Within PBEsol+D3(BJ), a (010) slab of InGa<sub>2</sub>P<sub>2</sub>As (No. 44) (t<sub>film</sub> = 6.0 Å) is found to have an electron work function of 5.01 eV.
Within PBE, a (100) thin film of W<sub>4</sub>Mo (approx. thickness: 13 Å, orientation: {211} (parent cubic basis), substitution: Co for outermost W) is found to have an electron work function of 4.84 eV.
Within PBEsol, the (11-20) surface of TiRh (P-6m2) (8.6 Å film) is found to have an electron work function of 3.96 eV.
An In<sub>Cd</sub> center in a sheet of CdCl<sub>2</sub> (25% In doping) was studied in PBE+D3(BJ) (remark: doubtful), where its electron work function equals 5.27 eV.
Within PBE, a (0001) slab of Fe<sub>2</sub>Mn (No. 164) (t<sub>film</sub> = 17.9 Å) (remark: not the ground state; doubtful) is found to have an electron work function of 4.98 eV.
A sheet of BiTaS2Se2 (Cm) (2 layers) was studied in PBE+D3(BJ) (remark: doubtful), where its electron work function equals 5.64 eV.
A (11-20) slab of LaNiSnH<sub>2</sub> (No. 194) (t<sub>film</sub> = 6.7 Å) was studied in PBE, where its electron work function equals 3.74 eV.
A (001) slab of Cd (No. 225) (t<sub>film</sub> = 11.3 Å) was studied in revPBE+D3(BJ), where its electron work function equals 3.97 eV. In the lab, Cd (hexagonal close-packed, P63/mmc) shows a work function of 4.07 eV (photoelectric).
A (001) film of FeMoSi2 (about 9 Å thick (on the ordered crystal's own axes), with Cr for the outermost Mo) was studied in r²SCAN (remark: doubtful), where its electron work function equals 4.09 eV.
Within PBE+D3, a (110) slab of B1 ZnO (t<sub>film</sub> = 7.7 Å) is found to have an electron work function of 5.04 eV. When ZnO (phase not stated) is measured, the work function is 4.4 eV (powder, before Cs deposition).
Within PBE, the (010) surface of Na2CoSnO4 (C2/m) (4.7 Å film) is found to have an electron work function of 4.16 eV.
Within r²SCAN, a (010) thin film of Ag<sub>2</sub>InSn (thickness t ≈ 10 Å (ordered-cell indices), Sb substitution at the outermost In sites) is found to have an electron work function of 4.28 eV.